Task: estimate the r2SCAN+U result for orthorhombic FeBa$_3$O$_5$ (space group Pnma, No. 62).
Answer: total magnetic moment per atom 0.00 μB/atom

Q: What does r2SCAN+rVV10 give for monoclinic YCe$_2$Rb$_3$Se$_6$ (space group C2/m, No. 12)?
A: The total magnetic moment per atom is 0.00 μB/atom.

Task: estimate the r2SCAN+U result for orthorhombic CrScNa$_2$F$_8$ (space group Cmmm, No. 65).
Answer: total magnetic moment per atom 0.25 μB/atom

Task: estimate the r2SCAN+U result for CuAu2F8 (space group P21/c).
Answer: total magnetic moment per atom 0.09 μB/atom

Q: What does r2SCAN+rVV10 give for rhombohedral NpSc$_3$Cs$_4$Se$_8$ (space group R$\bar{3}$m, No. 166)?
A: The total magnetic moment per atom is 0.25 μB/atom.

Task: estimate the DFT (r2SCAN) result for trigonal Cr$_6$CN$_2$ (space group P$\bar{3}$1m, No. 162).
Answer: total magnetic moment per atom 0.00 μB/atom

Q: What does r2SCAN+U+rVV10 give for tetragonal FeRb$_2$Cl$_4$ (space group I4/mmm, No. 139)?
A: The total magnetic moment per atom is 0.00 μB/atom.

Task: estimate the r2SCAN+rVV10 result for orthorhombic CuGd$_2$RbTe$_4$ (space group Cmcm, No. 63).
Answer: total magnetic moment per atom 0.00 μB/atom

Task: estimate the r2SCAN+rVV10 result for monoclinic PuS$_3$ (space group P2$_1$/m, No. 11).
Answer: total magnetic moment per atom 1.00 μB/atom

Task: estimate the r2SCAN+U+rVV10 result for orthorhombic TiIBr$_2$ (space group Amm2, No. 38).
Answer: total magnetic moment per atom 0.00 μB/atom

Q: What does DFT (r2SCAN) give for Ti2Fe2IrPtAl2 (space group P-4m2, No. 115)?
A: The total magnetic moment per atom is 0.00 μB/atom.

Task: estimate the DFT (r2SCAN) result for Lu2CuO4 (space group I4/mmm).
Answer: total magnetic moment per atom 0.00 μB/atom

Task: estimate the DFT (r2SCAN) result for cubic ZnRhMn$_2$ (space group F$\bar{4}$3m, No. 216).
Answer: total magnetic moment per atom 0.00 μB/atom

Task: estimate the DFT (r2SCAN) result for tetragonal Ti$_2$ZrMgC (space group P4/mmm, No. 123).
Answer: total magnetic moment per atom 0.00 μB/atom

Q: What does r2SCAN+U give for monoclinic V$_2$CrO$_6$ (space group Pc, No. 7)?
A: The total magnetic moment per atom is 0.44 μB/atom.

Task: estimate the DFT (r2SCAN) result for monoclinic Ir$_3$Co$_3$W$_2$ (space group Pm, No. 6).
Answer: total magnetic moment per atom 0.00 μB/atom